Computed values

optB88-vdW on rev-vdW-DF2 geometries run on bare AlN(10-10) surface, ordered monolayer of the amine C12H27N (R-NH2 → RNH2*, R = dodecyl), 1-molecule cell, 3.24 molecules/nm² (remark: not checked against measurements; protons moved, so the layer isn't quite the equation's product) finished: SAM formation energy per molecule vs the unfunctionalized surface and gas-phase precursor (negative if exothermic) = -3.85 eV
r2SCAN+rVV10 on rev-vdW-DF2 geometries run on hydroxylated monoclinic HfO2(-111), with 2.3 terminal OH and 2.3 bridging OH per nm², ordered monolayer of the silanetriol C8H20O3Si (O-H* + R-Si(OH)3 → O-Si(OH)2R* + H2O, R = octyl), 2.29 molecules per nm², 1 per cell (remark: not checked against measurements; the silanes aren't cross-linked; protons moved, so the layer isn't quite the equation's product; includes a rearrangement of the surface) finished: SAM formation energy per molecule vs the unfunctionalized surface and gas-phase precursor (negative if exothermic) = -2.29 eV
optB88-vdW on rev-vdW-DF2 geometries run on clean hexagonal La2O3(0001), ordered monolayer of the amine C8H19N (R-NH2 → RNH2*, R = octyl), 2-molecule cell, 2.99 molecules/nm² (remark: not checked against measurements) finished: SAM formation energy per molecule vs the unfunctionalized surface and gas-phase precursor (negative if exothermic) = -1.58 eV
rev-vdW-DF2 run on adsorbate-free β-phase Ga2O3(010), ordered monolayer of the alcohol C12H26O (R-OH → RO* + H*, R = dodecyl, H* on a surface anion), 3-molecule cell, 4.37 molecules/nm² (remark: not checked against measurements; the uncoated surface has a lower, rebuilt form) finished: SAM formation energy per molecule vs the unfunctionalized surface and gas-phase precursor (negative if exothermic) = -2.67 eV, energy change per unit area on reaction of the gas with the uncoated surface (negative if energy is released) = -11.7 eV/nm²
BEEF-vdW on rev-vdW-DF2 geometries run on bare rutile GeO2(110), ordered monolayer of the carboxylic acid C13H26O2 (R-COOH → RCOO* + H*, R = dodecyl, H* on a surface anion), 3.74 molecules per nm², 2 per cell (remark: not checked against measurements; sensitive to the slab's thickness) finished: SAM formation energy per molecule vs the unfunctionalized surface and gas-phase precursor (negative if exothermic) = -2.31 eV
optB88-vdW on rev-vdW-DF2 geometries run on α-quartz SiO2(10-10) with 7.6 vicinal silanols per nm², ordered monolayer of the aminosilane C22H49NSi (O-H* + R-SiMe2(NMe2) → O-SiMe2R* + HNMe2, R = octadecyl), 2-molecule cell, 2.55 molecules/nm² (remark: not checked against measurements) finished: SAM formation energy per molecule vs the unfunctionalized surface and gas-phase precursor (negative if exothermic) = -2.64 eV
optB88-vdW on rev-vdW-DF2 geometries run on bare NiAl(110) surface, ordered monolayer of the sulfonic acid C8H18O3S (R-SO3H → RSO3* + ½ H2, R = octyl), 2-molecule cell, 3.46 molecules/nm² (remark: not checked against measurements) finished: SAM formation energy per molecule vs the unfunctionalized surface and gas-phase precursor (negative if exothermic) = -2.87 eV
BEEF-vdW on rev-vdW-DF2 geometries run on Ni(111) (clean surface), ordered monolayer of the alkyne C8H6 (R-C≡CH → RCC* + ½ H2, R = phenyl), 2-molecule cell, 3.85 molecules/nm² (remark: not checked against measurements) finished: SAM formation energy per molecule vs the unfunctionalized surface and gas-phase precursor (negative if exothermic) = -1.50 eV, bare-substrate work function = 5.28 eV